When rhombohedral BiRuO3 in R3c, #161 ([0001]–[1-100] shear strain: +6.75%) is calculated with SevenNet-l3i5 (machine-learned potential), the ΔE vs. the undeformed cell is 9.978 meV/atom and the shear stress σs is 3.653 GPa.
When a 2D form of CrTe2 (+1% in-plane uniaxial strain perpendicular to the shortest lattice vector) is calculated with CHGNet 0.3.0 (machine-learned potential), the ΔE vs. the undeformed cell is 0.144 meV/atom and the 2D uniaxial stress σ (positive in tension) is 0.099 N/m.
When rhombohedral ZnSiN2 in R3m, #160 (+1.6% (0001) biaxial strain) is calculated with DFT (PBEsol), the ΔE vs. the undeformed cell is 6.244 meV/atom and the direction-averaged in-plane stress σip (positive for tension) is 6.036 GPa.
When trigonal CaMn2As2 in P-3m1, #164 (+2% (0001) biaxial strain) is calculated with SevenNet-0 (machine-learned potential), the ΔE vs. the undeformed cell is 3.230 meV/atom and the direction-averaged in-plane stress σip (positive for tension) is 1.314 GPa.